cubic ZnNbF₆ (Fm3̄m), ε_biax = -1.5% in the (001) plane by vdW-DF-C09 (remark: doubtful: the average over energy may be far from the value at the Fermi level itself, and can even change the other way) → density of states within about 0.2 eV of the Fermi level 1.792 states/eV per atom
orthorhombic YbNiIn₂ (Cmcm) by PBEsol+SOC → density of states within about 0.2 eV of the Fermi level 0.446 states/eV per atom
Cr3Pt (Pm-3m) by r²SCAN → density of states within about 0.2 eV of the Fermi level 1.102 states/eV per atom, mean Fermi velocity 4.000 10⁵ m/s, shear modulus (Hill average) 130.4 GPa, Young's modulus (Hill average) 339.5 GPa, elastic constant C11 387.1 GPa, elastic constant C12 233.0 GPa
tetragonal MgCu₂PbSe₄ (I4̄) by PBEsol → density of states within about 0.2 eV of the Fermi level 0.306 states/eV per atom
tetragonal GePb₂C₂Sn (I4̄m2) by HISS → density of states within about 0.2 eV of the Fermi level 0.326 states/eV per atom
hexagonal CoNiAs (P6̄2m) by OFR2 → density of states within about 0.2 eV of the Fermi level 0.701 states/eV per atom
orthorhombic Ni₅Sn (Cmmm) by LDA → density of states within about 0.2 eV of the Fermi level 1.442 states/eV per atom
Zr2MoC2 (P-6m2) by r²SCAN → density of states within about 0.2 eV of the Fermi level 0.358 states/eV per atom
orthorhombic La₂CoCuSi₄ (Amm2) by r²SCAN → density of states within about 0.2 eV of the Fermi level 0.421 states/eV per atom
monoclinic VCrP₈ (C2) by r²SCAN (remark: doubtful: a missing or small moment may come from starting with too little spin, or none) → density of states within about 0.2 eV of the Fermi level 0.336 states/eV per atom
AgAuNiSn (P3m1), at 2.5 GPa by r²SCAN → density of states within about 0.2 eV of the Fermi level 0.347 states/eV per atom, mean Fermi velocity 6.442 10⁵ m/s
Mo2Cr3C2 (C2/m), +2.4% uniaxial strain along [100], other dimensions held by HSE06 (remark: doubtful: the average over energy may be far from the value at the Fermi level itself, and can even change the other way) → density of states within about 0.2 eV of the Fermi level 0.419 states/eV per atom
tetragonal CuAl₈ (I4/mmm), +2% biaxial strain in (001), no Poisson relaxation by WC → density of states within about 0.2 eV of the Fermi level 0.343 states/eV per atom
orthorhombic RuWO₅ (Amm2), ε_biax = +1.5% in the (100) plane by rMGGAC → density of states within about 0.2 eV of the Fermi level 0.224 states/eV per atom
rhombohedral ScTiP₂ (R3̄m) by PBEsol → density of states within about 0.2 eV of the Fermi level 0.506 states/eV per atom, mean Fermi velocity 4.374 10⁵ m/s, shear modulus (Hill average) 76.24 GPa, Young's modulus (Hill average) 190.0 GPa, elastic constant C11 220.6 GPa, elastic constant C12 62.36 GPa
monoclinic InTeCl (C2/m), with the lattice vectors of RhTeCl by rev-vdW-DF2 → density of states within about 0.2 eV of the Fermi level 0.173 states/eV per atom
orthorhombic Lu₂O₂Cl₅ (Cmmm) by PBEsol → density of states within about 0.2 eV of the Fermi level 1.532 states/eV per atom
tetragonal Zr₅WZn₂ (I4/mmm) by WC → density of states within about 0.2 eV of the Fermi level 1.088 states/eV per atom
hexagonal Pt₂Si₃ (P6₃/mmc), +1% [112̄0] uniaxial strain, lateral dimensions fixed by AM05 → density of states within about 0.2 eV of the Fermi level 0.298 states/eV per atom
tetragonal Ti₂Rh (I4/mmm), external pressure of 2.5 GPa by PBEsol → density of states within about 0.2 eV of the Fermi level 0.461 states/eV per atom, mean Fermi velocity 4.238 10⁵ m/s
MnCoPtAl (F-43m), -1% biaxial strain in the (110) plane by TPSS → density of states within about 0.2 eV of the Fermi level 0.204 states/eV per atom, mean Fermi velocity 7.801 10⁵ m/s, spin polarisation near the Fermi level 95.33 %, largest spin moment on one atom 3.434 μB
cubic ordered PuAs₀.₇₅P₀.₂₅ (Pm3̄m), ε_biax = +0.5% in the (001) plane by HSE06 (remark: doubtful: the cells may be in different spin or electronic states, so their differences needn't come from the stated change) → density of states within about 0.2 eV of the Fermi level 0.614 states/eV per atom, spin polarisation near the Fermi level 92.52 %, largest spin moment on one atom 4.704 μB
tetragonal Ti₂Co₄IrPt (P4/mmm) by optB86b-vdW → density of states within about 0.2 eV of the Fermi level 1.034 states/eV per atom
monoclinic Nb₂V₂B₃ (C2/m), with the lattice vectors of Nb₂V₂C₃ by HSE12s+SOC → density of states within about 0.2 eV of the Fermi level 0.265 states/eV per atom